First-principles data

Formula & Symmetry & System & Theory & Remark & Result \\
\hline
rhombohedral double perovskite Ba$_2$BiTaO$_6$ & - & $\mathrm{La_{Ba}}$, sublattice concentration 1/8 & r2SCAN & - & total magnetic moment per cell 1 Bohr magnetons; max. atomic spin moment m$_s$ 0.159 Bohr magnetons \\
Ag$_2$HgGeS$_2$Se$_2$ & C2, #5 & $\mathrm{Ga_{Hg}}$, sublattice concentration 1/4 & PBEsol & doubtful & total magnetic moment per cell 0.214 Bohr magnetons; max. atomic spin moment m$_s$ 0.019 Bohr magnetons \\
Fr$_4$OCl$_2$ & I4/mmm, #139 & $\mathrm{P_{O}}$, sublattice concentration 1/5 & BEEF-vdW & doubtful: the moment doesn't fit the electron count, so bands are partly filled on this k-mesh & total magnetic moment per cell 1.247 Bohr magnetons; max. atomic spin moment m$_s$ 0.358 Bohr magnetons \\
In3AlP2Sb2 & Fmm2 & neutral Sb vacancy, 32-atom cell & optB88-vdW & doubtful: the moment doesn't fit the electron count, so bands are partly filled on this k-mesh & total magnetic moment per cell 0.671 Bohr magnetons; max. atomic spin moment m$_s$ 0.222 Bohr magnetons \\
LaCuO$_3$ & Ama2, #40 & $\mathrm{Hf_{La}}$, sublattice concentration 1/6 & PBEsol & - & total magnetic moment per cell 1 Bohr magnetons; max. atomic spin moment m$_s$ 0.168 Bohr magnetons \\
KNa$_2$YCl$_6$ & R3, #146 & neutral $\mathrm{Va_{Cl}}$ (site 1 of 2), cell size N$_{atoms}$ = 30 & r2SCAN & - & total magnetic moment per cell 1 Bohr magnetons; max. atomic spin moment m$_s$ 0.149 Bohr magnetons \\
TaMnPt2 & P4/mmm & Hf substituting for Ta, 1 in 8 & PBEsol & - & total magnetic moment per cell 16.25 Bohr magnetons; max. atomic spin moment m$_s$ 2.461 Bohr magnetons \\
tetragonal LaVO4 & I41/amd & H substituting for O, 12.5% H & vdW-DF-C09 & - & total magnetic moment per cell 1 Bohr magnetons; max. atomic spin moment m$_s$ 0.847 Bohr magnetons \\
fergusonite gadolinium niobate & - & $\mathrm{Pt_{Nb}}$, sublattice concentration 1/4 & PBEsol+SOC & doubtful & total magnetic moment per cell 28.41 Bohr magnetons; max. atomic spin moment m$_s$ 6.750 Bohr magnetons; max. abs. orbital moment on a single atom 0.086 Bohr magnetons \\
LiBaBO3 & P21/c & Zn substituting for B, 25% Zn & BEEF-vdW & - & total magnetic moment per cell 1 Bohr magnetons; max. atomic spin moment m$_s$ 0.370 Bohr magnetons \\
ordered AlP$_{0.5}$As$_{0.25}$Sb$_{0.25}$ & P3m1, #156 & neutral $\mathrm{Va_{Al}}$ (next to 1 As and 3 Sb), cell size N$_{atoms}$ = 72 & HSE06 & doubtful & total magnetic moment per cell 1 Bohr magnetons \\
Na2Ba2UO2S4 & P-1 & Cl substituting for O, 1 in 6 & PBEsol+D4 & - & total magnetic moment per cell 1 Bohr magnetons; max. atomic spin moment m$_s$ 0.676 Bohr magnetons \\
IrCo$_3$Al$_4$ & P4/mmm, #123 & neutral $\mathrm{Va_{Ir}}$, cell size N$_{atoms}$ = 32 & PBEsol & - & total magnetic moment per cell 0.048 Bohr magnetons; max. atomic spin moment m$_s$ 0.009 Bohr magnetons; electron spin polarization in an energy window around E$_F$ 0.80 % \\
PbPoMnO$_6$ & P312, #149 & neutral $\mathrm{Va_{O}}$, cell size N$_{atoms}$ = 27 & r2SCAN & - & total magnetic moment per cell 6.999 Bohr magnetons; max. atomic spin moment m$_s$ 2.773 Bohr magnetons \\
LiSr$_2$CuO$_4$ & P4/mmm, #123 & $\mathrm{Mg_{Li}}$, sublattice concentration 1/4 & r2SCAN & doubtful: the moment doesn't fit the electron count, so bands are partly filled on this k-mesh & total magnetic moment per cell 0.810 Bohr magnetons; max. atomic spin moment m$_s$ 0.304 Bohr magnetons \\
wurtzite magnesium selenide & P6$_3$mc, #186 & neutral $\mathrm{Va_{Mg}}$, cell size N$_{atoms}$ = 36 & TPSS & - & total magnetic moment per cell 2 Bohr magnetons; max. atomic spin moment m$_s$ 0.247 Bohr magnetons \\
Cs2GeAs2 & Ibam & neutral Cs vacancy, 30-atom cell & r2SCAN & doubtful: the moment doesn't fit the electron count, so bands are partly filled on this k-mesh & total magnetic moment per cell 0.779 Bohr magnetons; max. atomic spin moment m$_s$ 0.085 Bohr magnetons \\
Cs2GeSe3 & C2/m & I substituting for Se (site 1 of 3), 1 in 18 & r2SCAN & - & total magnetic moment per cell 1 Bohr magnetons; max. atomic spin moment m$_s$ 0.125 Bohr magnetons \\
chalcopyrite CuGaSe2 & I-42d & Hf substituting for Ga, 12.5% Hf & r2SCAN & - & total magnetic moment per cell 0.926 Bohr magnetons; max. atomic spin moment m$_s$ 0.451 Bohr magnetons \\
Y$_2$NiGe$_3$ & P6/mmm, #191 & $\mathrm{Fe_{Ni}}$, sublattice concentration 1/4 & SCAN+rVV10 & doubtful & total magnetic moment per cell 2.01 Bohr magnetons \\
Mg$_3$VO$_4$ & Cmmm, #65 & $\mathrm{Ta_{V}}$, sublattice concentration 1/4 & PBEsol & - & total magnetic moment per cell 0.042 Bohr magnetons; max. atomic spin moment m$_s$ 2.120 Bohr magnetons \\
ilmenite CdSnO3 & R-3 & Ag substituting for Sn, 12.5% Ag & MVS & - & total magnetic moment per cell 0.999 Bohr magnetons; max. atomic spin moment m$_s$ 0.349 Bohr magnetons \\
Ca$_3$RuO$_6$ & R$\bar{3}$, #148 & neutral $\mathrm{Va_{O}}$ (site 1 of 2), cell size N$_{atoms}$ = 40 & AM05 & - & total magnetic moment per cell 10 Bohr magnetons; max. atomic spin moment m$_s$ 1.661 Bohr magnetons \\
CoMn2TiO6 & R3 & Cd substituting for Mn (site 1 of 2), 1 in 8 & r2SCAN & - & total magnetic moment per cell 19 Bohr magnetons; max. atomic spin moment m$_s$ 4.347 Bohr magnetons \\
CsCaSbCl$_6$ & P312, #149 & $\mathrm{Pb_{Sb}}$, with 16.7% lead & PBEsol & doubtful: the moment doesn't fit the electron count, so bands are partly filled on this k-mesh & total magnetic moment per cell 0.520 Bohr magnetons; max. atomic spin moment m$_s$ 0.036 Bohr magnetons \\
VAl$_2$B$_2$O$_7$ & R32, #155 & $\mathrm{Hf_{V}}$, sublattice concentration 1/4 & r2SCAN & - & total magnetic moment per cell 11 Bohr magnetons; max. atomic spin moment m$_s$ 2.459 Bohr magnetons \\
Na$_3$Ca$_3$AlP$_4$ & P6$_3$mc, #186 & neutral $\mathrm{P_{i}}$, cell size N$_{atoms}$ = 44 & TASK & - & total magnetic moment per cell 1 Bohr magnetons; max. atomic spin moment m$_s$ 0.251 Bohr magnetons \\
double perovskite Sr2AlTaO6 & Fm-3m & Mn substituting for Al, 1 in 4 & LDA & doubtful & total magnetic moment per cell 3.926 Bohr magnetons; max. atomic spin moment m$_s$ 3.353 Bohr magnetons \\
wurtz-kesterite Li$_2$CoSnS$_4$ & - & neutral $\mathrm{Va_{Sn}}$, cell size N$_{atoms}$ = 32 & LDA & - & total magnetic moment per cell 15.9 Bohr magnetons; max. atomic spin moment m$_s$ 2.456 Bohr magnetons \\
fergusonite yttrium niobate & - & $\mathrm{Ca_{Nb}}$, sublattice concentration 1/8 & PBEsol & - & total magnetic moment per cell 3 Bohr magnetons; max. atomic spin moment m$_s$ 0.572 Bohr magnetons \\
CdHg$_5$S$_6$ & P1, #1 & $\mathrm{Ag_{Cd}}$, sublattice concentration 1/4 & LDA & doubtful & total magnetic moment per cell 0.000 Bohr magnetons; max. atomic spin moment m$_s$ 0.000 Bohr magnetons \\
SrB$_2$PtO$_6$ & R$\bar{3}$, #148 & $\mathrm{Ge_{B}}$, sublattice concentration 1/8 & PBEsol & - & total magnetic moment per cell 1 Bohr magnetons; max. atomic spin moment m$_s$ 0.508 Bohr magnetons \\